a-InGaZnO₄ (cooling rate 3 K/ps), O atom (bonded to 1 In, 1 Ga and 2 Zn at 1.89 to 2.19 Å), pristine, quenched model 7 / LAK on r2SCAN geometries (remark: such values missed their lab check; a learned potential made the glass) / ¹⁷O quadrupole coupling C_Q (eQV_zz/h): 2.72 MHz